{"compound": "Ga1 Se1 Te1 Tl1", "space_group": "P-6m2", "method": "PET-MAD-S 1.6+D3(BJ) (machine-learned potential)", "E_form [eV atom⁻¹]": -0.4}